ReMoS₃Te in P3m1 | rVV10 | energy of formation -0.5 eV per atom
InCe₃N in Pm3̄m | HSE06 (remark: doubtful) | energy of formation -1.4 eV per atom
AlRhSr₂ in R3m | PET-OMat-S (machine-learned potential) | energy of formation -0.4 eV per atom
RhVTi₂ in P4/mmm | r2SCAN | energy of formation -0.5 eV per atom
CuYP in P6̄m2 | RPA@r2SCAN (remark: doubtful: it includes the strain energy of another functional's geometry) | energy of formation -1.1 eV per atom
MgSc2CAs in P4/mmm | optB86b-vdW | energy of formation -0.7 eV per atom
Mg6La4CuAg in Fmm2 | LDA (remark: doubtful: it includes the strain energy of another functional's geometry) | energy of formation -0.1 eV per atom
Mo₃TaW₂ in P4mm | LDA | energy of formation -0.1 eV per atom
NiRhHf₂ in P4/mmm | r2SCAN | energy of formation -0.6 eV per atom
InAlAsSb in R3m | HSE06 (remark: doubtful: it includes the strain energy of another functional's geometry) | energy of formation -0.4 eV per atom
PtBaSe₆ in P1̄ | vdW-DF-cx (remark: doubtful: it includes the strain energy of another functional's geometry) | energy of formation -0.5 eV per atom
CdCN2 in I-4m2 | LDA | energy of formation 0.0 eV per atom